Computed values

## an O vacancy near the interface of amorphous Al2O3 on amorphous InGa3Zn2O8, 1.9 Å into the amorphous Al2O3 from interface 2, at a site bonded to 2 Al
r2SCAN meta-GGA results
remark: one site in one model; one charge is only metastable; not converged with the cell's size; a lower structure may be missing; the same calculation in HSE06 missed its lab check
Fermi level above the amorphous InGa3Zn2O8 VBM at which charge states +2 and +1 have equal formation energy: 3.47 eV
Fermi level above the amorphous InGa3Zn2O8 VBM at which charge states +2 and 0 have equal formation energy: 2.92 eV

## Ga vacancy close to the interface between an amorphous HfO2 layer and the amorphous InGa3Zn2O8 beneath it, 3.0 Å into the amorphous InGa3Zn2O8 from interface 1
TASK results
remark: one site in one model; a metastable level in HSE06; the glass itself may hold the carrier; includes a wider rearrangement of the stack; the same calculation in HSE06 missed its lab check
Fermi level above the amorphous InGa3Zn2O8 VBM at which charge states 0 and -1 have equal formation energy: 1.82 eV